{"compound": "Ag2 Si1 Te4 Zn1", "space_group": "I-4", "system": "iodine atom occupying a tellurium lattice site (I_Te), 1/20 substitution", "method": "PBEsol", "remark": "doubtful", "M_tot per cell [μ_B]": 0.248, "largest local magnetic moment (spin contribution) [μ_B]": 0.069}
{"compound": "Bi3 Zr4", "space_group": "I-43d", "system": "neutral bismuth vacancy (V_Bi), 28 atoms/cell", "method": "r2SCAN", "mean radial displacement of the defect's first coordination shell (positive outward) [Å]": -0.355, "max. displacement of host atoms [Å]": 1.964}
{"compound": "Ge1 Hf1", "space_group": "Fm-3m", "system": "(001) facet, film thickness 21.5 Å", "method": "WC", "DOS within ~0.2 eV of EF [states/eV per atom]": 0.221}
{"compound": "In1 N1 Sr1", "system": "(100) surface slab, roughly 10 angstroms thick, using the ordered phase's crystallographic axes, outermost indium atoms replaced by thallium", "method": "MS0", "work function Φ [eV]": 3.1}
{"compound": "In2AlAsSb2", "space_group": "P3m1", "system": "neutral Al-on-Sb antisite (site 3 of 4), 36-atom cell", "method": "HSE06", "theoretical electronic gap between occupied and empty levels [eV]": 0.000}
{"compound": "BeZn3S4", "space_group": "P-43m", "system": "Cd substituting for Zn, 1 in 12", "method": "HSE06", "remark": "doubtful: it includes the strain energy of another functional's geometry", "ΔE_sub [eV]": 0.6}
{"compound": "As2 Ga1 In1", "space_group": "P-4m2", "system": "(100) facet, film thickness 14.5 Å", "method": "PBEsol", "surface energy σ [J/m2]": 0.6}
{"compound": "Ag4 Au1 Pd1", "space_group": "C2/m", "system": "(100) facet, film thickness 4.3 Å", "method": "HSE06", "remark": "doubtful", "work function Φ [eV]": 4.2}
{"compound": "Br6 Li2 U1", "space_group": "P-31c", "method": "HLE17", "remark": "not the ground state", "total magnetic moment per atom [μB/atom]": 0.2}
{"compound": "GaSeF", "space_group": "Pnnm", "method": "SevenNet-l3i5+D3(BJ) (machine-learned potential)", "lowest q = 0 optical phonon frequency ν_opt (minus sign if imaginary) [cm⁻¹]": 34.54}
{"compound": "Mg5 S4 Se1", "space_group": "I4/mmm", "method": "PET-OMat-S (machine-learned potential)", "remark": "without LO-TO splitting", "highest-frequency Γ mode without LO–TO splitting [cm⁻¹]": 343}
{"compound": "Cl2 K1 Tl1", "space_group": "Fm-3m", "system": "(110) facet, film thickness 5.3 Å", "method": "r2SCAN", "surface energy σ [J/m2]": 0.2}
{"compound": "Ge2 S3 Sn4 Te3", "space_group": "Pm", "system": "neutral sulfur self-interstitial (S_i), 24 atoms/cell", "method": "HSE06", "theoretical max. energy gap near EF [eV]": 0.680, "theoretical electronic gap between occupied and empty levels [eV]": 0.680}
{"compound": "Li1 Nb1 O3", "space_group": "Pm", "system": "phosphorus atom occupying an oxygen lattice site (P_O) (2-fold site), 1/18 substitution", "method": "N12", "remark": "doubtful: it includes the strain energy of another functional's geometry", "ΔE_sub [eV]": 6.1}
{"compound": "Ba2 Lu2 O5", "space_group": "C2/m", "method": "HSE06", "average distance d_avg from Lu to the 5 nearest atoms [Å]": 2.184}
{"compound": "K2 Li2 Sn1 Te4", "space_group": "Fmm2", "method": "r2SCAN", "directionally averaged hole effective mass (harmonic mean) [m_0]": 0.656}
{"compound": "C5 Ta2 W1 Zr2", "space_group": "Cm", "system": "aluminum atom occupying a zirconium lattice site (Al_Zr) (site 2 of 2), 1/6 substitution", "method": "HSE06", "DOS within ~0.4 eV of EF [states/eV per atom]": 0.215}
{"compound": "Ag2 Au6 Mn1", "space_group": "C2/m", "method": "PBEsol", "atomic volume [Å³ per atom]": 17}
{"compound": "Cd1 Mg1 Te2", "space_group": "Cm", "method": "HSEsol", "theoretical max. energy gap near EF [eV]": 2.371, "theoretical electronic gap between occupied and empty levels [eV]": 2.371}
{"compound": "PdPt3Se8", "space_group": "R-3", "method": "LDA+SOC", "DOS within ~0.4 eV of EF [states/eV per atom]": 0.586}
{"compound": "Hf1 Mg1 Sc1", "space_group": "P4/nmm", "system": "(100) facet, film thickness 6.3 Å", "method": "BEEF-vdW", "remark": "doubtful: it includes the strain energy of another functional's geometry", "surface energy σ [J/m2]": 1.4}
{"compound": "Ag2 Be1 Se2 Si1 Te2", "space_group": "C2", "method": "HSE06", "atomic volume [Å³ per atom]": 25}
{"compound": "Pb3 S1 Se2", "space_group": "P21/m", "system": "neutral selenium vacancy (V_Se) (site 2 of 2), 24-atom cell, chemical potentials of the pure elements", "method": "HSE06", "remark": "doubtful: it includes the strain energy of another functional's geometry", "E_form [eV]": 2.5}
{"compound": "Ni4 Si1", "space_group": "I4/m", "system": "(110) facet, film thickness 7.7 Å", "method": "mBEEF", "remark": "doubtful: it includes the strain energy of another functional's geometry", "surface energy σ [J/m2]": 2.4}